Simulation summary

- Rh (fcc) sigma-9 (221)[1-10] symmetric tilt boundary containing Zn, substituting on the most open Rh site, one solute atom per 0.87 nm²: r2SCAN (remark: this method missed its lab check) solute binding energy relative to a substitutional site in bulk Rh, negative if bound -0.06 eV